First-principles data

Within SevenNet-l3i5 (machine-learned potential), Ge4SiSn5 [No. 160] is found to have an incompressibility of 49 GPa. Within SevenNet-l3i5 (machine-learned potential), Cr6Ge5P [No. 155] (remark: doubtful: it relaxed to a cell whose proportions differ from the given one's by over 8%) is found to have an incompressibility of 72 GPa.